DFT results

Compound, Case, Theory, N(E) within ~0.2 eV of EF [states/eV per atom], Spin polarisation near the Fermi level [%], Maximum local spin moment [Bohr magnetons]
Ir2CoZn, "(110) film, about 8 Å thick", N12, 1.252, -27.88, 1.331